Simulation summary

According to DFT-HSE06, Ba2SrLa4O9 in R3, no. 146 has a calculated band-gap energy of 4.5 eV.

According to HISS+SOC, LuRu2GeSi in Fmm2, no. 42 has a calculated band-gap energy of 0.0 eV.

At the DFT-HSE06 level, InHCl in I4/mmm, no. 139 shows a calculated band-gap energy of 3.6 eV.

At the DFT-HSE06 level, InAlNSb in P2221 (remark: doubtful: it relaxed to a cell whose proportions differ from the given one's by over 8%) shows a calculated band-gap energy of 0.0 eV.

According to DFT-HSE06, ordered RbCuS0.5Se0.5 in Amm2, no. 38 has a calculated band-gap energy of 2.7 eV.

At the GLLB-SC level, ordered Si0.5Ge0.5 in P3m1, no. 156 (at 1.5 gigapascals) shows a calculated band-gap energy of 0.8 eV. Measurements on Si0.5Ge0.5 (alloy, amorphous) find an optical gap of 1.43 eV (film, hydrogenated a-Si,Ge:H, about 50 at.% Ge, magnetron sputtered, Tauc plot).

According to optB86b-vdW+SOC, Ni4N in Pm-3m (-1.6% biaxial strain in the (001) plane) has a calculated band-gap energy of 0.0 eV.

At the DFT-r2SCAN level, BaMgAg2V2O8 in P-3 (+2.25% uniaxial strain along [1-100], other dimensions held) shows a calculated band-gap energy of 3.2 eV.

According to DD-PBE0, FrLi3S2 in P-3m1, no. 164 has a calculated band-gap energy of 4.9 eV.

According to GW (G0W0 from HSE06), V2MoO8 in Cmm2, no. 35 (uniaxially strained by -0.75% along [010]) has a calculated band-gap energy of 2.7 eV.

According to HLE17, zinc-blende beryllium selenide in F-43m, no. 216 (-1.2% equibiaxial strain in (111)) has a calculated band-gap energy of 3.9 eV. In the lab, unstrained BeSe (adamantine, F-43m) shows a band gap of 4.3 eV (300 K).

According to HISS, Ni3PtAl8 in Pm-3m, no. 221 has a calculated band-gap energy of 0.0 eV.